Calculated properties

Crystal & Method & Remark & Highest-frequency Γ mode without LO–TO splitting [cm-1] \\
\hline
β-lithium antimonide & optPBE-vdW & without LO-TO splitting & 329 \\